amorphous SiO2 with 4.1 OH per nm², reaction O-H* + Ru(tmm)(CO)3 → O-Ru(CO)3(tmm·H)* (Ru(tmm)(CO)3 = tricarbonyl(trimethylenemethane)ruthenium) at a full inhibitor layer of phenol (bound by phenol + OH* → C6H5O* + H2O; 4.1 per nm²), less one molecule per cell,, 1.45 nm² cell by rev-vdW-DF2//r2SCAN+rVV10 (remark: not checked against measurements; from a constrained structure, not a true saddle; one patch of a glass that a learned potential made; the slab has a lower form) => transition-state energy relative to the separated reactants 1.48 eV, Ea from the adsorbed state 2.03 eV, transition-state energy difference between the inhibited and uninhibited surfaces (inhibited − uninhibited, each at its best site) 1.24 eV
bare (111) face of copper, reaction [C3H7O]* + HfCp(NMe2)3 → NMe2* + [C3H7O]Hf(C5H5)(NMe2)2 (HfCp(NMe2)3 = (cyclopentadienyl)tris(dimethylamido)hafnium) at a full inhibitor layer of isopropanol (bound by iPrOH → C3H7O* + ½ H2; 3.4 per nm²), 1.48 nm² cell, gas at 10 Pa by transition-state theory on optB88-vdW//r2SCAN+rVV10 (remark: not checked against measurements; an unconfirmed saddle; with estimated vibrations) => base-10 logarithm of the per-site net rate in s⁻¹ at 150 °C, assuming no competing reactions -13.9, base-10 logarithm of the per-site net rate in s⁻¹ at 250 °C, assuming no competing reactions -11.8, base-10 logarithm of the per-site net rate in s⁻¹ at 350 °C, assuming no competing reactions -10.3
bare Ru(0001), reaction Ru(EtCp)2 → C14H17Ru* + H* (by C-H scission; Ru(EtCp)2 = bis(ethylcyclopentadienyl)ruthenium) at a full inhibitor layer of p-toluidine (bound by toluidine → C7H8N* + ½ H2; 1.9 per nm²), less one molecule per cell,, 1.57 nm² cell by r2SCAN+rVV10 => d(C–H) of the reacting pair at the TS 1.53 Å, d(H–Ru) of the reacting pair at the TS 1.73 Å, d(C–Ru) of the reacting pair at the TS 2.10 Å
bare TiN(100) slab, reaction [C4H9S]* + GaMe3 → Me* + [C4H9S]GaMe2 (GaMe3 = trimethylgallium) at a full inhibitor layer of butanethiol (bound by BuSH → C4H9S* + ½ H2; 5.6 per nm²), less one molecule per cell,, 1.78 nm² cell, gas at 10 Pa by transition-state theory on rev-vdW-DF2//r2SCAN+rVV10 (remark: not checked against measurements; from a constrained structure, not a true saddle; the products lie above the transition state; the reference layer relaxed to a lower form; the top may be a constrained point on the way into the layer; with estimated vibrations) => activation energy of the reaction from the adsorbed state, from the local Arrhenius slope at 250 °C 1.16 eV, log10 of the rate constant from the adsorbed state in s⁻¹ at 250 °C 0.9, log10 of the probability of reaction per gas-surface collision at 250 °C -13.8